tetragonal YFe4Ge2 (P42/mnm, No. 136), elements: metals by DFT (r2SCAN) -> minimum site-exchange energy of two unlike atoms 1.58 eV
cubic PdSbSe (P213, No. 198) by DFT (r2SCAN) -> minimum site-exchange energy of two unlike atoms 2.27 eV
triclinic MnFe4Ga (P-1, No. 2) by DFT (r2SCAN) -> minimum site-exchange energy of two unlike atoms -0.02 eV
trigonal SnTe2 (tin ditelluride) (P-3m1, No. 164) by r²SCAN+rVV10 -> minimum site-exchange energy of two unlike atoms 0.52 eV
orthorhombic Hf3MnN (Cmcm, No. 63) by DFT (r2SCAN) -> minimum site-exchange energy of two unlike atoms 2.23 eV
hexagonal ZrNiCd (P-62m, No. 189), elements: metals by DFT (r2SCAN) -> minimum site-exchange energy of two unlike atoms 0.27 eV
monoclinic Ni5Ge3 (C2/c, No. 15) by DFT (r2SCAN) (remark: another defect is cheaper) -> minimum site-exchange energy of two unlike atoms 2.15 eV
rhombohedral Mn2NiPtSb2 (R3m, No. 160) by DFT (r2SCAN) -> minimum site-exchange energy of two unlike atoms -0.02 eV
tetragonal Co5Si2B (I4/mcm, No. 140) by DFT (r2SCAN) -> minimum site-exchange energy of two unlike atoms 0.76 eV
tetragonal NdAlGe (I41md, No. 109) by DFT (r2SCAN) -> minimum site-exchange energy of two unlike atoms 0.77 eV
ScFeCo2 (R-3m) by DFT (r2SCAN) -> minimum site-exchange energy of two unlike atoms 0.15 eV
monoclinic InSbSe (Pm, No. 6), elements: metals by r²SCAN+rVV10 -> minimum site-exchange energy of two unlike atoms 1.96 eV